formula  space group  system  theory  remark  m$_{e}$* [m_0]
AgLa$_{2}$LiO$_{2}$Se$_{2}$  No. 115  -  DFT-r2SCAN  -  0.33
BaCsH$_{3}$  No. 221  -  DFT-r2SCAN  -  0.51
strontium orthoplumbate  No. 139  -  DFT-r2SCAN  -  0.41
Ca$_{6}$MoO$_{12}$W  No. 148  +2% uniaxial strain along [11-20]  DFT-r2SCAN  doubtful  4.68
C$_{8}$H$_{26}$Al$_{2}$N$_{4}$  No. 2  at 4.5 GPa  r2SCAN+D3(BJ)  -  1.38
RbSbSr  No. 194  -  HSE12  -  0.37
Sn$_{2}$SrTe$_{3}$  No. 164  -  DFT-HSE06  -  0.18
Cd$_{3}$SeTe$_{4}$Zn$_{2}$  No. 8  at 6 GPa  DFT-r2SCAN  -  0.12